Computed values

1. KNa2CrO4 (I-42m): r2SCAN+U shear modulus 20 GPa, Young's modulus 52 GPa
2. B19 VPt, (001) facet: DFT-r2SCAN work function 4.84 eV